Calculations on orthorhombic GeSi2 [Imma, orthorhombic] (-0.5% uniaxial strain along [010]) with Tersoff (force field) yield an energy relative to the unstrained cell of 0.240 meV/atom and a uniaxial stress, positive in tension of -0.727 GPa. With PBEsol, we obtain for chalcopyrite ZnSnP2 [I-42d] (+3% uniaxial strain along [110], other dimensions held) an energy relative to the unstrained cell of 8.041 meV/atom and a uniaxial stress, positive in tension of 3.754 GPa. With r2SCAN, we obtain for cubic Sc3InN4 [Pm-3m, cubic] (-3% uniaxial strain along [111]) an energy relative to the unstrained cell of 12.92 meV/atom and a uniaxial stress, positive in tension of -11.24 GPa. With PET-OMAD-S (machine-learned potential), we obtain for Ga3Al2N4P [R3m] (-0.5% biaxial strain in the (10-10) plane) an energy relative to the unstrained cell of 0.543 meV/atom and a mean in-plane stress, positive in tension of -1.441 GPa.